[r2SCAN+rVV10] MgSn2Bi (P21/m): ε″ (interband, 3 eV) = 12, ε″ (interband, 5 eV) = 4.5
[r2SCAN meta-GGA] Ca2GeSi (P21/m): partial DOS of Ca 3d states at E_F per eV and Ca atom = 0.40, partial DOS of Ge 4s states at E_F per eV and Ge atom = 0.030, partial DOS of Ge 4p states at E_F per eV and Ge atom = 0.20, partial DOS of Si 3p states at E_F per eV and Si atom = 0.21
[r2SCAN meta-GGA] FeNi2 (C2/m): electric field gradient V_zz at Fe = 0.80 ×10²¹ V/m², quadrupole asymmetry parameter for iron = 0.78
[r2SCAN meta-GGA] Cu2Au8Al (C2/m): partial DOS of Cu 3d states at E_F per eV and Cu atom = 0.11, partial DOS of Au 5d states at E_F per eV and Au atom = 0.077, partial DOS of Al 3p states at E_F per eV and Al atom = 0.37